First-principles data

HSE gives Cu_Ge in Cu2 Ge1 Se4 Sr1 (Ama2, orthorhombic) an ε(0/-1) − E_v of 0.27 eV, an E_c − ε(0/-1) of 1.43 eV, an ε(-1/-2) − E_v of 0.77 eV, an E_c − ε(-1/-2) of 0.93 eV, an ε(-2/-3) − E_v of 1.56 eV and an E_c − ε(-2/-3) of 0.14 eV.
HSE gives Se on W's site in 2H-WSe2 (P63/mmc) an ε(0/-1) − E_v of 0.89 eV and an E_c − ε(0/-1) of 0.63 eV.
r2SCAN with HSE06 band edges gives O_i in Lu1 Mo1 Na2 O8 P1 (Ibca, orthorhombic) an ε(+2/+1) − E_v of 0.48 eV, an E_c − ε(+2/+1) of 5.23 eV, an ε(+1/0) − E_v of 1.51 eV, an E_c − ε(+1/0) of 4.21 eV, an ε(0/-1) − E_v of 3.29 eV and an E_c − ε(0/-1) of 2.42 eV.
r2SCAN with HSE06 band edges predicts that Sr_Ag in alpha-magnesium silver antimonide (atomic position 8e: 0.28, 0.28, 0.25) (remark: further charges may be stable) has an ε(+1/0) − E_v of 0.29 eV and an E_c − ε(+1/0) of 0.00 eV.